DFT results

| Formula | Symmetry | Case | Theory | Remark | Result |
|---|---|---|---|---|---|
| bixbyite Sc₂O₃ | - | Na in an interstitial position (Naᵢ) | r2SCAN with HSE06 band edges | a lower state may be missing; the carriers may be the host's own; a further charge may be stable | q_max (stable charge states) 1 e; lowest stable charge state q 0.00 e |
| amorphous Al2O3 with 7.2 OH per nm² | - | full inhibitor layer of pinacolborane (bound by HBpin + H* → BC6H12O2* + H2), 1.11 nm² cell, 2.7 molecules per nm² | r2SCAN+rVV10 | one patch of a glass that a learned potential made; the slab has a lower form | maximum gap diameter in the layer after loss of its most weakly bound molecule 3.3 Å; van der Waals surface coverage 0.85; diameter of the largest gap in the layer 3.2 Å; mean thickness of the molecular layer, from the surface to each molecule's top atom 4.9 Å |
| cleavage of the Si–Si bond in the Si cluster model Si(SiH₃)₂F-SiH₃ by HF in water | - | microsolvated by 3 extra waters, 1 mol/L etchant, associative route | ωB97M-V/SMD//B3LYP-D4 | this method missed its lab check; the vibrations don't confirm a saddle | ΔG‡ measured from the separated reactants at 25 °C (TS2: Si–Si scission and H transfer) 89.9 kJ mol⁻¹ |
| bare W(110) surface | - | reaction HfCp(NMe2)3 → Hf(C5H5)(NMe2)2* + NMe2* (HfCp(NMe2)3 = (cyclopentadienyl)tris(dimethylamido)hafnium) at a full inhibitor layer of trimethoxy(phenyl)silane (bound by SiPh(OMe)3 → SiC9H13O3* + ½ H2; 1.3 per nm²), surface cell area 1.48 nm², p = 10 Pa | transition-state theory on rev-vdW-DF2//r2SCAN+rVV10 | not checked against measurements; from a constrained structure, not a true saddle; with estimated vibrations | log k (base 10, k in s⁻¹) for the surface reaction from the adsorbed state at 250 °C -25.5 |
| gas-phase dissociative electron attachment e⁻ + Cu(CNMe) → Cu⁻ + CNMe | - | CNMe: methyl isocyanide | PBE0-D3(BJ)//ωB97X-D3(BJ) | not checked against measurements | 0 K thermochemical limit for the reaction -0.34 eV |
| ScGe | Cmcm | - | r2SCAN + SOC | not checked against measurements | G/A (ballistic) across (111) 0.562 ×10¹⁵ S/m²; orientation-averaged ballistic conductance per unit area 0.472 ×10¹⁵ S/m² |
| RuCl⁻ formation by electron attachment to gas-phase RuOCl with loss of a neutral oxygen atom | - | - | PBE0-D3(BJ)//ωB97X-D3(BJ) | not checked against measurements; a ground state's spin is unsure | 0 K thermochemical limit for the reaction 3.26 eV |
| MeCHO adsorbed on Si(100)-(2×1), with one OH and one H on each dimer, and every OH on the same side of the row | - | molecularly adsorbed at 0.85 per nm² | RPBE-D3//r2SCAN+rVV10 | not checked against measurements; at best metastable, as a reacted form is lower in r2SCAN+rVV10 | E_ads (negative for stable adsorption) -0.51 eV |
| In₀.₅Ga₀.₅P(001)-(2×2), H-covered | - | reaction GaCH3(g) + H* → GaH(CH3)* (insertion in a surface bond) at a surface P atom, one H per dimer, 1.28 nm² cell | ωB97M-V//r2SCAN+rVV10 | not checked against measurements; one random arrangement of the alloy | Ea from the adsorbed state 0.87 eV; ΔE‡ measured from the infinitely separated reactants 0.32 eV; energy barrier of the reverse step 1.67 eV |
| initially bare Ir(111), after adsorbing 23.6 F per nm² | - | removal of one surface atom as IrF6(g), 0.76 nm² cell | RPBE//r2SCAN+rVV10 | not checked against measurements; a rebuilt layer, which a real surface needn't reach; an upper bound | minimum removal energy over the sites sampled, any ligands coming from the surface 0.39 eV |
| amorphous InGaZnO4 of low density (5.24 g/cm³) | - | Ga atom (bonded to 5 O; to 4 O without the defect; 2.52 Å from the defect) at an O vacancy (charge +2; the missing O was bonded to 2 Ga and 1 Zn; nearest metals Zn at 2.3 Å, Ga at 2.5 Å, Ga at 2.7 Å, In at 3.3 Å and Ga at 3.8 Å) | r2SCAN | such values missed their lab check; a learned potential made the glass; includes a lasting rearrangement of the glass | nuclear quadrupole coupling constant C_Q of ⁷¹Ga 19.4 MHz; EFG asymmetry parameter η 0.12 |
| (3-dimethylaminopropyl)dimethylindium adsorbed on bare wurtzite ZnO(10-10) | - | molecularly adsorbed at 0.75 per nm² | ωB97M-V//r2SCAN+rVV10 | not checked against measurements; partly dissociated, with a bond stretched by over 18% | E_ads (negative for stable adsorption) -2.40 eV |
| Al₂O₃/SiO₂ gate stack on Si(001) | - | Si dangling bond (backed by two Si and one O) (charge 0; spin moment 1 μB; 0.5 Å into the Si from the Si/SiO2 interface at the channel's lower face; nearest its centre are Si at 0.0 Å, O at 1.7 Å and Si at 2.3 Å) in a stack | PBEsol on HSE06 geometries | atoms' shifts narrowly missed their lab check; one small model of the interface | initial-state O 1s binding energy shift due to the defect, for a single atom 3.5 Å from the defect centre 0.00 eV; initial-state Si 2p core-electron binding energy shift (ΔCEBE) induced by the defect on one atom lying 3.6 Å from its centre, the lower in value of 2 classes at that radius -0.01 eV; defect-induced ΔEB(Si 2p) (initial state, one atom 3.6 Å from the defect center, higher of 2 distinct values there) 0.05 eV; mean defect-induced chemical shift of the silicon 2p binding energy (initial state, 3 atoms at 3.8 Å from the defect centre) 0.00 eV; initial-state Si 2p binding energy shift due to the defect, for a single atom 3.9 Å from the defect centre 0.00 eV; initial-state Si 2p binding energy shift due to the defect, for a single atom 4.0 Å from the defect centre 0.00 eV |
| Si vacancy near the interface of HfO2/SiO2 on Si0.75Ge0.25(001) strained to Si | - | 7.3 Å into the Si0.75Ge0.25 from interface 1, the upper (001) face of Si0.75Ge0.25 against SiO2, at a site bonded to 2 Ge + 2 Si | HISS | one site in one model; one charge is only metastable; a nearby site is lower; a lower state of another sort isn't counted; not converged with the cell's size; the same calculation in HSE06 missed its lab check | thermodynamic charge transition level ε(+2/+1) referenced to the Si₀.₇₅Ge₀.₂₅ valence band maximum -0.25 eV |
| gas-phase reaction Hf(NMe2)3(OSiMe3) → Hf(NMe2)3 + OSiMe3 | - | - | a collision-limit estimate on ωB97M(2)//PBE0-D3(BJ) | not checked against measurements | log₁₀ of the upper-bound high-pressure-limit rate coefficient in s⁻¹ at 200 °C -46.2; log₁₀ of the upper-bound high-pressure-limit rate coefficient in s⁻¹ at 300 °C -34.7; log₁₀ of the upper-bound high-pressure-limit rate coefficient in s⁻¹ at 400 °C -26.6 |
| AlB2-type ScB₂ | - | orientation-averaged, single crystal, diffuse surface scattering (p = 0) | PBEsol + a Boltzmann size-effect model | not checked against measurements; its bulk resistivity comes from a calculation that missed its lab check | resistivity of a 5 nm wide square wire at 295 K 26.6 μΩ-cm; resistivity of a 10 nm wide square wire at 295 K 16.9 μΩ-cm; resistivity of a 20 nm wide square wire at 295 K 12.0 μΩ-cm; resistivity of a 50 nm wide square wire at 295 K 9.14 μΩ-cm |
| gaseous ZrBr3 | - | name: zirconium tribromide | ωB97M-V//ωB97X-D3(BJ) | - | Zr 4d component of the MO emptied upon vertical ionization 73 %; Zr 5s component of the MO emptied upon vertical ionization 21 %; fraction of the orbital vacated by vertical ionization not spanned by the occupied free-atom shells 5 %; √⟨r²⟩ of the orbital emptied upon vertical ionization 1.5 Å |
| surface reaction MoHOCl₂_ads → MoOCl₂_ads + H_ads on single-crystal Mo(110) | - | - | rev-vdW-DF2 | this method puts whole depositions too far uphill; a pose with a barely broken bond is lower | reaction energy E_rxn, non-interacting separate adsorbates -0.13 eV |
| CaAg₂Ge₂ | I4/mmm | (100)-oriented single crystal, current in the (100) plane at 90° to [010], completely diffuse boundary scattering at the surfaces | r2SCAN + a Boltzmann size-effect model | not checked against measurements; its bulk resistivity comes from a calculation that missed its lab check | resistivity at 295 K for a film thickness of 5 nm 16.8 μΩ-cm; resistivity at 295 K for a film thickness of 10 nm 13.1 μΩ-cm; resistivity at 295 K for a film thickness of 20 nm 10.9 μΩ-cm |
| the transition state of the gas-phase ligand exchange Rh(cod)Cp + AlH3 → RhH(cod) + AlH2Cp | - | singlet path, step 1 of 2; cod: 1,5-cyclooctadiene | ωB97X-D3(BJ) | - | d(Al–C) for the bond formed by the reaction 2.28 Å; Al-C MBO (bond formed on reaction) 0.46 |
| reaction Ti(N(CH3)2)2Cl2* → Ti(N(CH3)2)Cl2* + N(CH3)2* on Al-terminated γ-TiAl(110) | - | - | harmonic transition-state theory on RPBE//rev-vdW-DF2 | - | log10 of the forward rate constant in s⁻¹ at 200 °C 8.0; log10 of the forward rate constant in s⁻¹ at 300 °C 9.1; log10 of the forward rate constant in s⁻¹ at 400 °C 9.8; common logarithm of the rate constant of the back reaction in s⁻¹ per site, at 300 °C and unit coverages 5.4; base-10 logarithm of the reactive sticking coefficient at 300 °C -9.7 |
| quartz (SiO₂) | P3₂21 | Sn–P defect pair (SnSi–PSi), charge +1, atom: O with 1 P at 1.52 Å and 1 Sn at 1.98 Å, 1.5 Å from the defect | r2SCAN | - | ground-state Bader charge of O -1.45 e; change in O Bader charge relative to the perfect crystal 0.17 e |
| amorphous multicomponent oxide with In, Ga and Zn cations in a mole ratio of 3:1:2 | - | O atom (bonded to 3 In and 1 Zn; 3.61 Å from the defect) at an O vacancy (charge 0; the missing O was bonded to 1 In and 3 Zn; nearest metals In at 1.7 Å, Zn at 2.0 Å, Zn at 2.3 Å, Zn at 2.5 Å and Zn at 3.4 Å) | r2SCAN | not checked against measurements; a learned potential made the glass; it may ionize in a larger cell; with the core hole its sign may differ | O 1s BE shift (initial state only) vs. mean O BE of the defect-free film 0.24 eV; defect-induced initial-state shift in the O 1s binding energy of the same atom 0.12 eV |
| aqueous [In(CH₄N₂S)(H₂O)₅]³⁺ ion | - | octahedral, singlet, ligand bound by 1 S; ligand, in any protonation state: thiourea | B3LYP-D4/C-PCM with 12 explicit outer waters | - | dav(In–S_ligand) 2.530 Å; d_avg(In–OH₂) 2.226 Å; number of H-bonds donated by the solute to the outer waters 13; number of hydrogen bonds accepted from outer-sphere water molecules 2 |